PBEsol predicts that HfO2: polar orthorhombic HfO2 with 3 O removed, in charge state +2, structure 701f74 has an energy relative to the initial configuration of 0.54 eV.